| Crystal | Case | Theory | Interatomic distance of the newly created As-Ge bond in the reaction product [angstrom] | Interatomic distance of the newly created Cl-Ge bond in the reaction product [angstrom] |
|---|---|---|---|---|
| otherwise H-covered Ge(110) | reaction AsCl3(g) → AsCl2* + Cl* (dissociative adsorption) at two bonded surface atoms (bare Ge and bare Ge), 1.36 nm² cell | r2SCAN+rVV10 | 2.50 | 2.22 |